Relaxed structures from a DFT study of a Si dangling bond (backed by two Si and one O) near the interface of HfO2/SiO2 on Si(001) (model 2)

They can include metastable forms and reference structures, such as a clean host or a free molecule. Learned potentials proposed many of the starting structures, and made any amorphous part.

A reaction's end (H4Hf33O130Si122), relaxed in r2SCAN:
289
Lattice="10.8885 0 0 0 10.8885 0 -0.2638 -0.329 39.0348" pbc="T T T"
Si 4.072 8.994 0.127
O 7.924 7.988 0.196
O 2.7 8.074 0.259
O 2.641 2.588 0.354
Si 8.999 9.177 0.542
Si 7.344 1.637 0.617
Si 1.633 6.875 0.571
Si 8.942 3.465 0.701
Si 6.803 6.897 0.706
Si 1.52 1.474 0.752
Si 3.73 3.72 0.789
H 3.44 10.401 0.758
Si 10.757 8.008 1.7
Si 5.457 2.536 1.838
Si 8.006 5.251 1.907
Si 10.727 2.575 1.96
Si 5.297 8.089 2.03
Si 8.081 10.769 2.024
Si 2.61 5.322 2.059
Si 2.62 10.812 2.089
Si 9.451 6.643 3.192
Si 1.229 9.296 3.22
Si 4.103 1.236 3.323
Si 6.689 3.917 3.319
Si 1.198 3.957 3.337
Si 9.508 1.151 3.376
Si 4.027 6.645 3.374
Si 6.673 9.436 3.36
Si 2.654 2.592 4.635
Si 8.097 8.018 4.604
Si 8.092 2.552 4.658
Si 5.357 5.263 4.711
Si 10.754 5.325 4.676
Si 2.609 7.999 4.652
Si -0.03 10.676 4.686
Si 5.351 10.757 4.753
Si 1.322 1.194 6.006
Si 9.421 3.932 6.032
Si 1.259 6.656 6.031
Si 6.742 6.653 6.003
Si 9.45 9.345 6.029
Si 3.956 9.368 6.039
Si 6.737 1.227 6.061
Si 3.985 3.928 6.064
Si 5.374 2.579 7.416
Si 10.822 2.557 7.352
Si 2.62 5.304 7.4
Si 8.072 5.296 7.393
Si 5.35 7.997 7.365
Si 10.804 7.999 7.406
Si 2.632 10.734 7.414
Si 8.089 10.728 7.389
Si 4.015 1.199 8.747
Si 9.456 1.213 8.735
Si 1.27 3.923 8.742
Si 6.716 9.349 8.733
Si 6.727 3.954 8.783
Si 9.437 6.64 8.756
Si 3.991 6.659 8.767
Si 1.264 9.367 8.771
Si 2.66 2.575 10.08
Si 8.135 2.602 10.119
Si 5.351 5.304 10.139
Si 10.781 5.268 10.107
Si 2.637 8.025 10.148
Si 8.074 7.996 10.111
Si 5.364 10.711 10.09
Si 10.757 10.705 10.108
Si 1.265 1.2 11.37
Si 6.761 1.188 11.39
Si 4.011 3.913 11.484
Si 1.228 6.636 11.458
Si 6.729 6.654 11.504
Si 9.397 9.35 11.511
Si 4.021 9.392 11.51
Si 9.471 3.957 11.562
Si 2.588 -0.1 12.769
Si 0.019 2.534 12.813
Si 5.44 2.511 12.765
Si 2.6 5.286 12.793
Si 8.034 10.756 12.843
Si 8.048 5.308 12.933
Si 10.74 7.957 12.866
Si 5.42 8.052 12.877
Si 9.49 1.198 14.123
Si 3.967 1.269 14.103
Si 4.002 6.64 14.102
Si 1.26 9.375 14.102
Si 6.722 3.827 14.248
Si 1.367 3.866 14.239
Si 6.665 9.499 14.332
Si 9.344 6.705 14.372
Si 4.955 4.913 15.33
Si 3.385 3.134 15.442
Si 10.536 4.942 15.395
Si 2.805 8.183 15.378
Si 10.65 10.554 15.448
Si 8.372 2.671 15.551
Si 4.873 10.558 15.556
Si 8.279 8.479 15.708
O 9.419 3.87 15.919
O 3.87 9.31 15.917
O 9.529 9.488 16.03
H 0.414 0.305 16.624
O 0.444 5.346 16.737
H 5.258 5.264 16.748
O 2.085 7.479 16.656
O 5.047 0.415 17.008
O 8.042 1.899 16.951
O 3.787 2.727 17.013
O 7.559 8.333 17.193
Si 1.186 6.489 17.543
Si 4.641 1.7 17.928
O 0.016 7.367 18.224
Si 7.6 1.469 18.454
O 7.555 10.72 18.522
O 6.079 2.083 18.618
O 2.134 5.651 18.563
Si 7.578 9.108 18.627
O 3.885 7.463 19.114
O 3.585 1.505 19.173
O 8.901 8.628 19.437
O 4.192 9.986 19.442
O 6.335 8.528 19.528
O 8.644 2.04 19.561
Si 10.345 7.911 19.626
Si 3.071 6.206 19.741
Si 4.764 8.559 19.914
Si 3.637 0.348 20.271
O 4.18 5.184 20.278
O 0.58 8.785 20.323
O 10.467 3.816 20.59
O 9.96 6.605 20.579
Si 9.646 2.408 20.82
O 6.787 5.805 20.797
O 2.022 6.583 20.949
O 2.225 -0.109 20.975
O 10.728 1.16 21.009
Si 5.419 5.126 21.316
O 4.573 0.711 21.524
O 4.269 8.386 21.469
O 5.567 3.574 21.702
Hf 8.265 6.715 21.726
O 6.982 10.483 21.731
Hf 0.253 5.257 21.844
Hf 1.952 8.528 21.761
Si 1.01 0.559 21.942
O 8.776 2.459 22.199
O 9.121 8.654 22.241
Si 5.699 0.24 22.54
O 6.838 7.979 22.67
Si 7.724 9.379 22.676
O 0.671 10.036 22.719
O 9.204 5.456 22.84
O 5.084 5.777 22.825
O 1.659 1.604 22.943
O 0.572 7.381 23.006
O 0.006 3.732 23.088
O 2.049 5.041 23.153
O 6.105 1.509 23.478
Hf 5.412 3.529 23.641
Hf 4.931 7.732 23.649
O 2.928 8.217 23.566
O 5.41 10.007 23.712
Hf 9.125 3.342 23.94
Hf 1.633 3.211 24.145
Hf 10.367 8.888 24.068
O 8.176 10.093 24.059
O 3.69 2.785 24.329
O 7.207 4.001 24.293
Hf 1.961 6.581 24.499
O 8.951 7.748 25.013
Hf 6.706 0.376 25.239
O -0.114 2.425 25.228
O 3.824 6.542 25.195
O 8.277 1.867 25.283
O 6.156 7.505 25.311
O 0.652 5.238 25.372
O 0.097 10.275 25.445
O 0.66 7.846 25.652
O 5.22 4.338 25.88
O 9.105 4.49 25.938
Hf 9.972 6.35 26.144
O 5.844 1.924 26.167
O 2.064 3.356 26.164
Hf 9.818 0.842 26.299
Hf 3.921 2.678 26.44
Hf 7.181 3.586 26.411
Hf 7.484 8.546 26.498
O 5.732 10.009 26.46
O 8.23 10.47 26.549
Hf 5.169 6.255 26.768
Hf 0.238 3.717 27.043
O 3.313 0.88 27.202
Hf 1.229 9.456 27.18
O 3.104 8.717 27.297
O 6.856 5.222 27.542
O 8.95 7.534 27.516
O 9.733 2.336 27.696
O 0.056 0.057 27.905
O -0.149 5.565 27.886
O 6.231 7.747 27.88
O 3.819 6.1 28.247
Hf 4.522 10.062 28.151
O 7.25 2.784 28.316
O 3.859 3.373 28.348
O 1.121 2.692 28.535
O 0.754 8.06 28.518
O 6.466 10.061 29.109
Hf 2.833 1.712 29.161
Hf 2.73 7.606 29.249
O 2.361 10.222 29.189
Hf 9.927 7.12 29.316
O 4.643 0.822 29.38
Hf 10.483 1.374 29.458
Hf 7.169 4.477 29.535
O 8.609 0.714 29.622
Hf 6.614 1.253 29.57
O 4.418 8.562 29.677
O 8.882 5.425 29.753
Hf 6.369 8.069 29.936
Hf 4.105 4.652 30.01
O 5.901 5.978 30.004
O 8.512 8.369 30.114
O 5.669 3.153 30.275
O 1.426 1.231 30.529
O 2.691 5.948 30.511
O 2.904 3.159 30.831
O 10.489 10.408 30.794
O -0.163 6.438 31.021
O 10.464 2.835 31.053
O 1.865 8.199 31.057
Hf 1.622 10.169 31.188
Hf 8.511 10.273 31.238
O 7.849 3.799 31.386
O 7.03 1.087 31.507
Hf 9.697 4.709 31.581
O 6.746 9.199 31.686
Hf 1.361 2.692 32.038
O 3.374 10.406 32.049
O 4.932 4.684 32.151
Hf 1.56 6.515 32.248
Hf 6.157 2.84 32.332
O 0.809 4.569 32.488
O 5.418 7.373 32.551
O 1.105 0.696 32.926
O 4.735 1.573 32.933
Si 4.755 5.976 33.144
Si 6.177 8.702 33.13
O 8.855 10.318 33.211
Si 4.189 0.111 33.3
O 9.01 5.388 33.288
O 3.196 6.25 33.354
O 0.595 7.609 33.585
O 5.264 9.867 33.772
O 6.601 3.329 34.185
O 7.405 8.403 34.154
Si 1.656 0.889 34.438
O 1.58 2.59 34.383
O 5.623 5.762 34.481
O 3.143 0.317 34.565
Si 8.548 9.517 34.584
Si 9.253 5.148 34.854
O 10.192 3.809 35.002
Si 0.05 7.645 35.09
Si 6.417 4.55 35.203
O 9.914 8.898 35.221
Si 0.804 3.554 35.524
O 10.062 6.358 35.524
O 0.753 0.378 35.663
O 1.648 4.888 35.739
O 7.89 4.998 35.698
O 7.894 10.389 35.803
O 1.347 7.54 36.1
O 5.505 4.261 36.504
Si 1.934 6.154 36.729
O 0.733 2.658 36.868
O 3.552 6.179 36.931
Si 0.222 1.121 37.014
O 9.509 1.08 37.091
Si 8.334 -0.026 37.281
Si 4.686 5.176 37.547
O 7.107 0.68 38.1
O 1.149 5.853 38.133
O 8.969 9.636 38.157
O 0.826 0.461 38.355
H 9.076 3.519 38.356
O 3.916 4.096 38.447
O 5.733 6.051 38.414

A reaction's end (H4Hf33O130Si122), relaxed in r2SCAN:
289
Lattice="10.8885 0 0 0 10.8885 0 -0.2638 -0.329 39.0348" pbc="T T T"
O 7.948 7.984 0.185
O 2.74 8.065 0.243
O 2.661 2.573 0.341
Si 9.02 9.174 0.546
Si 7.35 1.626 0.626
Si 1.65 6.889 0.579
Si 1.569 1.422 0.726
Si 8.968 3.437 0.709
Si 6.836 6.879 0.667
Si 3.842 9.187 0.726
Si 3.742 3.711 0.785
Si 10.774 8.02 1.721
Si 5.459 2.522 1.842
Si 10.766 2.531 1.948
Si 8.024 5.236 1.898
Si 2.668 10.725 2.027
Si 8.089 10.757 2.03
Si 2.615 5.311 2.056
Si 5.364 8.031 2.07
Si 9.459 6.637 3.189
Si 4.088 1.204 3.301
Si 1.202 3.941 3.332
Si 6.69 3.915 3.312
Si 1.215 9.335 3.251
Si 9.514 1.147 3.38
Si 4.018 6.628 3.392
Si 6.695 9.433 3.389
Si 2.658 2.574 4.625
Si 8.11 8.002 4.619
Si 8.092 2.552 4.653
Si 5.36 5.25 4.719
Si 10.758 5.312 4.67
Si 2.599 8.007 4.653
Si 10.838 10.675 4.717
Si 5.343 10.754 4.754
Si 1.322 1.191 6.011
Si 9.423 3.926 6.031
Si 1.26 6.647 6.028
Si 6.743 6.643 6.011
Si 3.957 9.361 6.044
Si 6.737 1.222 6.058
Si 3.982 3.911 6.061
Si 9.443 9.337 6.05
Si 5.375 2.571 7.416
Si 10.823 2.554 7.356
Si 2.621 5.293 7.397
Si 8.074 5.287 7.397
Si 5.35 7.99 7.369
Si 10.806 7.989 7.411
Si 2.631 10.728 7.416
Si 8.08 10.722 7.397
Si 4.015 1.193 8.749
Si 9.455 1.207 8.736
Si 1.269 3.919 8.745
Si 6.711 9.343 8.739
Si 6.727 3.946 8.785
Si 3.99 6.649 8.767
Si 9.437 6.632 8.761
Si 1.265 9.36 8.774
Si 2.659 2.569 10.082
Si 8.135 2.595 10.121
Si 5.351 5.297 10.14
Si 10.781 5.263 10.112
Si 2.637 8.017 10.149
Si 8.074 7.99 10.114
Si 5.361 10.706 10.094
Si 10.756 10.698 10.109
Si 1.264 1.194 11.37
Si 6.761 1.182 11.392
Si 4.01 3.907 11.486
Si 1.227 6.631 11.461
Si 6.729 6.649 11.505
Si 9.397 9.344 11.514
Si 4.019 9.385 11.512
Si 9.47 3.951 11.564
Si 2.586 -0.106 12.77
Si 0.019 2.529 12.814
Si 5.44 2.506 12.767
Si 2.601 5.281 12.795
Si 8.034 10.751 12.845
Si 8.048 5.303 12.935
Si 5.42 8.046 12.879
Si 10.74 7.953 12.868
Si 9.49 1.193 14.124
Si 3.966 1.264 14.104
Si 4.002 6.636 14.103
Si 1.259 9.371 14.105
Si 6.721 3.822 14.249
Si 1.366 3.862 14.24
Si 6.664 9.495 14.332
Si 9.343 6.701 14.373
Si 4.954 4.908 15.331
Si 3.384 3.13 15.441
Si 10.535 4.938 15.396
Si 2.805 8.179 15.378
Si 10.649 10.55 15.45
Si 8.371 2.667 15.55
Si 4.872 10.554 15.557
Si 8.279 8.476 15.709
O 9.418 3.866 15.919
O 3.87 9.305 15.919
O 9.528 9.484 16.032
H 0.413 0.3 16.627
O 0.443 5.341 16.738
H 5.257 5.258 16.749
O 2.084 7.474 16.656
O 5.047 0.413 17.008
O 8.041 1.895 16.95
O 3.786 2.724 17.012
O 7.558 8.33 17.193
Si 1.185 6.486 17.543
Si 4.641 1.698 17.927
O 0.015 7.365 18.223
Si 7.599 1.467 18.454
O 7.554 10.718 18.522
O 6.078 2.081 18.618
O 2.133 5.649 18.564
Si 7.576 9.106 18.626
O 3.882 7.465 19.113
O 3.584 1.505 19.172
O 8.9 8.628 19.436
O 4.193 9.987 19.442
O 6.335 8.527 19.528
O 8.644 2.039 19.559
Si 10.345 7.912 19.624
Si 3.07 6.207 19.739
Si 4.764 8.559 19.913
Si 3.637 0.349 20.271
O 4.181 5.187 20.276
O 0.58 8.786 20.32
O 10.466 3.818 20.587
O 9.96 6.606 20.579
Si 9.646 2.41 20.818
O 6.789 5.807 20.795
O 2.021 6.584 20.948
O 2.224 -0.109 20.973
O 10.729 1.163 21.007
Si 5.42 5.128 21.313
O 4.572 0.714 21.524
O 4.268 8.385 21.468
O 5.569 3.576 21.699
Hf 8.266 6.718 21.726
O 6.981 10.486 21.729
Hf 0.253 5.258 21.841
Hf 1.951 8.529 21.759
Si 1.01 0.561 21.94
O 8.775 2.462 22.197
O 9.12 8.656 22.239
Si 5.699 0.243 22.538
O 6.837 7.982 22.668
Si 7.723 9.382 22.674
O 0.669 10.038 22.717
O 9.205 5.457 22.84
O 5.085 5.778 22.823
O 1.661 1.605 22.941
O 0.572 7.383 23.004
O 0.007 3.732 23.083
O 2.049 5.044 23.151
O 6.105 1.512 23.476
Hf 5.413 3.533 23.638
Hf 4.93 7.735 23.646
O 2.927 8.22 23.564
O 5.41 10.01 23.71
Hf 9.126 3.346 23.936
Hf 1.634 3.213 24.142
Hf 10.367 8.892 24.066
O 8.176 10.096 24.057
O 3.691 2.789 24.325
O 7.207 4.004 24.29
Hf 1.96 6.584 24.497
O 8.949 7.751 25.009
Hf 6.706 0.381 25.237
O -0.113 2.429 25.225
O 3.824 6.545 25.192
O 8.278 1.871 25.28
O 6.155 7.509 25.308
O 0.65 5.242 25.369
O 0.097 10.279 25.442
O 0.659 7.85 25.649
O 5.22 4.343 25.875
O 9.105 4.494 25.936
Hf 9.971 6.354 26.141
O 5.844 1.929 26.165
O 2.065 3.362 26.16
Hf 9.818 0.846 26.296
Hf 3.922 2.684 26.435
Hf 7.181 3.591 26.408
Hf 7.484 8.55 26.495
O 5.732 10.013 26.457
O 8.23 10.475 26.546
Hf 5.169 6.26 26.764
Hf 0.238 3.723 27.038
O 3.313 0.887 27.198
Hf 1.229 9.461 27.177
O 3.104 8.722 27.292
O 6.856 5.227 27.538
O 8.95 7.539 27.513
O 9.733 2.34 27.692
O 0.056 0.062 27.902
O -0.15 5.57 27.883
O 6.231 7.752 27.876
Hf 4.521 10.068 28.147
O 3.819 6.107 28.244
O 7.251 2.789 28.313
O 3.86 3.38 28.343
O 1.121 2.699 28.53
O 0.754 8.064 28.515
O 6.466 10.066 29.105
Hf 2.834 1.72 29.155
Hf 2.73 7.613 29.246
O 2.361 10.223 29.185
Hf 9.927 7.126 29.313
O 4.642 0.827 29.377
Hf 10.483 1.381 29.454
Hf 7.17 4.483 29.532
O 8.609 0.719 29.62
Hf 6.614 1.258 29.566
O 4.419 8.568 29.674
O 8.881 5.433 29.751
Hf 6.37 8.076 29.932
Hf 4.106 4.66 30.005
O 5.902 5.984 30
O 8.513 8.377 30.111
O 5.669 3.159 30.27
O 1.427 1.238 30.521
O 2.692 5.954 30.508
O 2.905 3.167 30.824
O 10.49 10.415 30.794
O 10.464 2.844 31.046
O -0.164 6.444 31.018
O 1.864 8.206 31.054
Hf 1.623 10.175 31.182
Hf 8.511 10.28 31.238
O 7.849 3.804 31.382
O 7.029 1.092 31.503
Hf 9.696 4.716 31.579
O 6.747 9.204 31.684
Hf 1.362 2.702 32.03
O 3.374 10.408 32.047
O 4.932 4.69 32.146
Hf 1.56 6.521 32.246
Hf 6.156 2.846 32.326
O 0.808 4.577 32.484
O 5.416 7.379 32.551
O 1.109 0.71 32.916
O 4.733 1.579 32.927
Si 4.755 5.981 33.142
Si 6.177 8.708 33.129
O 8.852 10.326 33.212
Si 4.188 0.117 33.296
O 9.008 5.393 33.286
O 3.196 6.254 33.352
O 0.592 7.611 33.583
O 5.263 9.875 33.77
O 6.603 3.33 34.179
O 7.403 8.409 34.154
Si 1.656 0.902 34.428
O 1.583 2.602 34.377
O 5.625 5.764 34.477
O 3.141 0.325 34.561
Si 8.548 9.521 34.585
Si 9.252 5.154 34.852
O 10.193 3.815 34.997
Si 0.05 7.649 35.088
Si 6.417 4.549 35.198
O 9.915 8.902 35.219
Si 0.804 3.564 35.521
O 10.058 6.364 35.523
O 0.74 0.389 35.642
O 1.642 4.9 35.745
O 7.888 4.999 35.696
O 7.897 10.386 35.811
O 1.347 7.549 36.096
O 5.499 4.255 36.495
Si 1.941 6.169 36.731
O 0.734 2.663 36.861
O 3.558 6.181 36.915
Si 0.222 1.126 37
O 9.51 1.085 37.093
Si 8.341 -0.027 37.287
Si 4.689 5.183 37.536
O 7.111 0.669 38.108
O 1.157 5.878 38.139
O 8.986 9.642 38.165
O 0.846 0.449 38.321
H 9.082 3.497 38.359
O 5.758 6.056 38.379
O 3.928 4.113 38.456
H 4.21 9.452 38.554

A reaction's end (H4Hf33O130Si122), relaxed in r2SCAN:
289
Lattice="10.8885 0 0 0 10.8885 0 -0.2638 -0.329 39.0348" pbc="T T T"
Si 3.617 9.43 0.103
O 7.947 7.969 0.177
O 2.704 8.057 0.262
O 2.651 2.556 0.354
Si 9.017 9.163 0.542
Si 7.348 1.624 0.618
Si 1.616 6.877 0.57
Si 8.98 3.42 0.702
Si 6.874 6.837 0.684
Si 1.569 1.398 0.758
Si 3.735 3.694 0.777
H 5.004 8.835 0.843
Si 10.763 8.014 1.726
Si 5.457 2.516 1.837
Si 8.05 5.207 1.908
Si 10.766 2.524 1.951
Si 2.599 5.302 2.032
Si 2.696 10.67 1.985
Si 8.095 10.758 2.022
Si 5.457 7.987 2.134
Si 9.458 6.635 3.197
Si 1.212 9.349 3.232
Si 4.073 1.184 3.271
Si 1.199 3.94 3.331
Si 6.678 3.916 3.307
Si 9.505 1.154 3.383
Si 3.97 6.651 3.365
Si 6.721 9.458 3.416
Si 2.663 2.568 4.609
Si 2.576 8.026 4.649
Si 8.119 8.003 4.633
Si 8.08 2.558 4.654
Si 5.349 5.279 4.691
Si 10.759 5.313 4.673
Si 10.837 10.678 4.707
Si 5.333 10.768 4.751
Si 1.32 1.196 6.002
Si 3.978 3.924 6.041
Si 9.418 3.929 6.029
Si 6.735 6.65 6.008
Si 1.257 6.653 6.029
Si 3.952 9.365 6.038
Si 6.729 1.229 6.059
Si 9.45 9.347 6.055
Si 5.37 2.587 7.408
Si 10.821 2.556 7.35
Si 2.619 5.298 7.391
Si 8.068 5.291 7.392
Si 5.344 7.996 7.367
Si 10.806 7.994 7.414
Si 2.628 10.734 7.411
Si 8.075 10.728 7.395
Si 4.01 1.204 8.741
Si 9.451 1.212 8.733
Si 1.265 3.924 8.739
Si 6.706 9.35 8.737
Si 6.723 3.952 8.784
Si 9.431 6.638 8.757
Si 3.986 6.653 8.764
Si 1.266 9.367 8.774
Si 2.654 2.575 10.078
Si 8.132 2.6 10.119
Si 5.347 5.303 10.139
Si 10.776 5.268 10.107
Si 2.636 8.023 10.148
Si 8.069 7.996 10.112
Si 5.356 10.715 10.089
Si 10.753 10.704 10.107
Si 1.261 1.2 11.368
Si 6.757 1.187 11.389
Si 4.007 3.912 11.483
Si 1.223 6.636 11.458
Si 6.725 6.654 11.504
Si 9.393 9.35 11.511
Si 4.017 9.392 11.51
Si 9.467 3.957 11.561
Si 2.583 -0.1 12.769
Si 0.016 2.534 12.812
Si 5.436 2.511 12.765
Si 2.597 5.285 12.792
Si 8.03 10.756 12.843
Si 8.045 5.309 12.934
Si 10.737 7.957 12.866
Si 5.417 8.053 12.877
Si 9.487 1.198 14.122
Si 3.964 1.269 14.102
Si 3.998 6.64 14.1
Si 1.256 9.375 14.102
Si 6.718 3.827 14.248
Si 1.364 3.867 14.238
Si 6.662 9.499 14.332
Si 9.341 6.705 14.372
Si 4.951 4.913 15.329
Si 3.382 3.133 15.442
Si 10.534 4.942 15.395
Si 2.803 8.183 15.377
Si 10.647 10.555 15.448
Si 8.369 2.671 15.55
Si 4.871 10.558 15.556
Si 8.277 8.48 15.708
O 9.416 3.87 15.918
O 3.867 9.31 15.917
O 9.527 9.49 16.03
H 0.412 0.306 16.624
O 0.443 5.344 16.738
H 5.253 5.265 16.747
O 2.083 7.477 16.655
O 5.046 0.415 17.006
O 8.042 1.898 16.95
O 3.787 2.728 17.012
O 7.558 8.333 17.193
Si 1.186 6.488 17.543
Si 4.642 1.7 17.927
O 0.016 7.366 18.225
Si 7.6 1.469 18.454
O 7.555 10.72 18.521
O 6.079 2.083 18.618
O 2.134 5.651 18.563
Si 7.578 9.108 18.627
O 3.885 7.464 19.114
O 3.586 1.505 19.172
O 8.901 8.629 19.437
O 4.193 9.987 19.442
O 6.336 8.528 19.529
O 8.645 2.04 19.561
Si 10.345 7.912 19.626
Si 3.071 6.207 19.74
Si 4.765 8.559 19.914
Si 3.638 0.349 20.271
O 4.181 5.186 20.278
O 0.58 8.786 20.323
O 10.467 3.817 20.59
O 9.96 6.606 20.58
Si 9.646 2.409 20.82
O 6.789 5.806 20.797
O 2.022 6.583 20.948
O 2.225 -0.109 20.974
O 10.729 1.161 21.009
Si 5.419 5.127 21.317
O 4.573 0.712 21.524
O 4.268 8.386 21.469
O 5.567 3.576 21.703
Hf 8.266 6.716 21.727
O 6.982 10.484 21.731
Hf 0.253 5.257 21.844
Hf 1.953 8.528 21.761
Si 1.011 0.56 21.942
O 8.776 2.461 22.199
O 9.121 8.655 22.241
Si 5.7 0.241 22.54
O 6.838 7.98 22.67
Si 7.724 9.38 22.677
O 0.671 10.037 22.719
O 9.206 5.456 22.841
O 5.084 5.778 22.825
O 1.661 1.604 22.943
O 0.573 7.382 23.006
O 0.008 3.731 23.087
O 2.05 5.042 23.152
O 6.106 1.51 23.478
Hf 5.414 3.529 23.642
Hf 4.931 7.734 23.65
O 2.928 8.218 23.566
O 5.41 10.007 23.712
Hf 9.127 3.343 23.94
Hf 1.635 3.212 24.145
Hf 10.368 8.889 24.068
O 8.176 10.094 24.06
O 3.691 2.787 24.329
O 7.208 4.002 24.293
Hf 1.962 6.581 24.499
O 8.952 7.749 25.013
Hf 6.707 0.378 25.24
O -0.112 2.427 25.228
O 3.825 6.544 25.195
O 8.279 1.868 25.283
O 6.157 7.507 25.311
O 0.652 5.239 25.371
O 0.098 10.277 25.445
O 0.662 7.847 25.651
O 5.221 4.341 25.88
O 9.106 4.491 25.939
Hf 9.973 6.351 26.144
O 5.845 1.927 26.166
O 2.066 3.359 26.164
Hf 9.819 0.844 26.299
Hf 3.922 2.681 26.44
Hf 7.182 3.588 26.412
Hf 7.486 8.548 26.498
O 5.733 10.011 26.461
O 8.232 10.472 26.549
Hf 5.171 6.257 26.768
Hf 0.24 3.719 27.043
O 3.315 0.884 27.203
Hf 1.23 9.458 27.181
O 3.105 8.72 27.296
O 6.857 5.224 27.542
O 8.952 7.535 27.516
O 9.735 2.337 27.696
O 0.058 0.059 27.905
O -0.147 5.567 27.886
O 6.233 7.749 27.88
O 3.82 6.103 28.247
Hf 4.523 10.065 28.152
O 7.25 2.785 28.317
O 3.861 3.376 28.348
O 1.122 2.694 28.534
O 0.756 8.061 28.518
O 6.467 10.063 29.11
Hf 2.835 1.715 29.162
Hf 2.732 7.608 29.249
O 2.363 10.223 29.189
Hf 9.929 7.122 29.317
O 4.644 0.824 29.381
Hf 10.485 1.376 29.458
Hf 7.171 4.479 29.536
O 8.611 0.716 29.622
Hf 6.615 1.255 29.572
O 4.42 8.564 29.678
O 8.884 5.427 29.753
Hf 6.371 8.072 29.937
Hf 4.107 4.655 30.011
O 5.903 5.98 30.004
O 8.514 8.372 30.114
O 5.671 3.155 30.277
O 1.428 1.234 30.528
O 2.693 5.95 30.511
O 2.906 3.162 30.831
O 10.492 10.411 30.794
O -0.161 6.44 31.022
O 10.466 2.838 31.053
O 1.867 8.202 31.057
Hf 1.625 10.171 31.188
Hf 8.514 10.276 31.239
O 7.851 3.802 31.387
O 7.033 1.09 31.509
Hf 9.7 4.711 31.582
O 6.749 9.201 31.686
Hf 1.363 2.695 32.038
O 3.378 10.408 32.049
O 4.935 4.687 32.152
Hf 1.563 6.517 32.248
Hf 6.16 2.844 32.334
O 0.811 4.572 32.488
O 5.42 7.376 32.551
O 1.108 0.699 32.924
O 4.739 1.576 32.934
Si 4.757 5.98 33.145
Si 6.18 8.704 33.131
O 8.858 10.32 33.212
Si 4.192 0.113 33.301
O 9.014 5.386 33.29
O 3.198 6.252 33.354
O 0.598 7.611 33.585
O 5.267 9.87 33.773
O 6.602 3.334 34.188
O 7.408 8.404 34.154
Si 1.658 0.892 34.436
O 1.581 2.592 34.383
O 5.624 5.767 34.482
O 3.145 0.319 34.565
Si 8.552 9.516 34.584
Si 9.257 5.149 34.857
O 10.194 3.808 35.008
Si 0.054 7.647 35.089
Si 6.42 4.556 35.205
O 9.918 8.898 35.221
Si 0.806 3.553 35.529
O 10.067 6.359 35.524
O 0.751 0.379 35.657
O 1.648 4.889 35.742
O 7.893 5.004 35.7
O 7.9 10.385 35.807
O 1.351 7.544 36.101
O 5.512 4.271 36.51
Si 1.934 6.156 36.732
O 0.74 2.654 36.87
O 3.55 6.177 36.934
Si 0.229 1.117 37.015
O 9.515 1.076 37.097
Si 8.342 -0.032 37.284
Si 4.68 5.176 37.553
O 7.111 0.666 38.102
O 1.132 5.861 38.129
O 8.981 9.631 38.161
O 0.837 0.438 38.342
H 9.087 3.5 38.357
O 3.911 4.084 38.438
O 5.726 6.045 38.433
